First-principles data

DFT (r2SCAN) gives ScMn6Sn4Ge2 (P6/mmm) a shear modulus of 57 GPa and an elastic modulus of 136 GPa.

G₀W₀@r²SCAN gives Hf5GaSn3 (P6_3/mcm) a G0W0 band narrowing at the Fermi level (r2SCAN starting point) of 1 %, an occupied bandwidth from G₀W₀ on top of r²SCAN of 10.89 eV and a Z(EF) from r2SCAN-based G0W0 of 0.723.

the Boltzmann equation for a metal (on r²SCAN's electron-phonon coupling, with PBEsol's spin-orbit correction) gives HfTaN (P4/nmm) an electron MFP at 300 K (r²SCAN, incl. SOC correction if any) of 5.1 nm, a phonon-limited electrical resistivity at 300 K (r2SCAN, including any spin-orbit correction) of 28.91 uOhm cm, a line resistivity at 8 nm linewidth and 300 K (square cross-section, r2SCAN with any spin-orbit coupling correction) of 43.4 uOhm cm, an electron momentum relaxation time at 300 K (Drude model) of 7.36 fs, a ρ_max/ρ_min over directions (r2SCAN, SOC-corrected where applicable) of 1.27 and a r2SCAN electron-phonon resistivity at 300 K in the lowest-resistivity direction, including any SOC correction of 26.84 uOhm cm.

DFT (r2SCAN) gives BaFe2O4 (Cmc2_1) a magnetic moment of 0.00 μB per atom.

HSE06 with spin-orbit coupling where it matters, averaged at 300 K, over all directions gives Cu6SnMoS8 (F-43m) a direction-averaged hole mass from HSE06 of 1.17 mₑ.

hybrid DFT (HSE06) predicts that double perovskite Ca2ScNbO6 has a calculated smallest direct band-gap energy Eg,dir of 4.91 eV.

DFT (r2SCAN) predicts that a Zr3AlC(010) slab (Cmcm) has an E_surf of 1.84 J/m^2.

DFT (r2SCAN) gives K2ZrSe3 (Cmc21) a bulk modulus K of 23 GPa.

optB86b-vdW predicts that Y2C electride (R-3m) has a calculated density of 4.67 g cm⁻³.

HSE06 with spin-orbit coupling gives ZnBeO2 (Pna21) a HSE06+SOC band gap of 4.70 eV.

DFT (r2SCAN) predicts that Y4Co4Ga (C2/m) has an intermediate principal plasma energy normalized to the largest of 0.63, a solar absorptivity of a planar surface of 44 %, a daylight transmittance at a film thickness of 10 nm of 24 %, a plasmonic FOM (−Re ε/Im ε) at 633 nm of 0.00, a power reflection coefficient at 633 nm of 54 % and a ΔR between polarizations at 633 nm of 5 points.

perturbation theory (r²SCAN) gives Cu2SiS3 (Cmc2_1) a high-frequency dielectric constant ε∞ used in the AMSET calculation of 7.9.

DFT (r2SCAN) predicts that SrInBi (Pnma) has a mean atomic volume of 35.5 Å³/atom.

DFT (r2SCAN) gives MnV2O5 (Cmcm) a formation energy from the elements of -2.48 eV atom⁻¹.

DFT (r2SCAN) gives YFe4Al8 (I4/mmm) a maximum local magnetic moment of 2.01 μB, a μ_0M_s of 0.43 T, a magnitude of the spin polarisation P at the Fermi energy of 45 % and an energy change from FM to the most stable non-FM ordering of 5 meV per magnetic atom.

DFT-PBEsol gives YbAuIn (P-62m) a phonon-limited temperature coefficient of resistivity α (300 K, SOC included) of 0.343 % per K.

DFT (r2SCAN) gives ZrW2O8 (C2/c) a magnetic moment of 0.00 μB per atom.

r²SCAN+U predicts that Mg2MnWO6 (R3) has a shear modulus of 76 GPa and an elastic modulus of 196 GPa.

DFT (r2SCAN) gives AcRh6Sn4 (P-6m2) a calculated band gap Eg of 0.00 eV.

DFT (r2SCAN) predicts that a RaVSe3(221) slab (Cmc2_1) (remark: may be polar) has an E_surf of 0.36 J/m^2.

Boltzmann equation in r²SCAN, with Na's mass set to 6.9 gives NaBe4P3 (R-3m) (temperature: 300, mass of: Na, mass: 6.9) a coherence fraction κC/(κP + κC) at 300 K from r2SCAN BTE calculations with one element's mass modified of 4.21 %, a Γ_4ph/Γ_total of heat-carrying phonons at 300 K (r2SCAN, BTE, mass of one element changed) of 16.6 %, a Λ50 at 300 K (phonon BTE, r2SCAN, mass of one element changed) of 17.0 nm, a lattice thermal conductivity along the a axis at 300 K from the Boltzmann transport equation in r2SCAN with the atomic mass of one element changed of 11.38 W/m-K, a phonon thermal conductivity along the b axis at T = 300 K from r²SCAN Boltzmann transport calculations with the mass of one atomic species modified of 11.38 W/m-K and a κL along c at 300 K (r2SCAN BTE, mass of one atomic species changed) of 2.93 W/m-K.

DFT (r2SCAN) predicts that WMo2 (Fmmm) has a shear modulus of 139 GPa and an elastic modulus of 359 GPa.

DFT (r2SCAN) gives NaMoO3 (Pm-3m) a minimum principal-axis plasma energy ħω_p,min of 5.19 eV, an intermediate principal plasma energy normalized to the largest of 1, a solar absorptivity of a planar surface of 32 %, a daylight transmittance at a film thickness of 10 nm of 97 %, a plasmonic FOM (−Re ε/Im ε) at 633 nm of 5.60 and a power reflection coefficient at 633 nm of 85 %.

DFT (r2SCAN) gives beta-Y2Si2O7 a calculated band gap Eg of 5.44 eV.